r²SCAN predicts that YCoNiGe2 (space group I-4m2) has an average Y Bader charge of 1.73 e, an average Co Bader charge of -0.22 e, an average Ni Bader charge of -0.38 e and an average Ge Bader charge of -0.57 e.

r2SCAN+rVV10 gives triclinic C₅H₉NO₃S (space group P-1) an average C Bader charge of 0.50 e, an average H Bader charge of 0.12 e, an average O Bader charge of -1.04 e, an average N Bader charge of -0.62 e and an average S Bader charge of 0.18 e.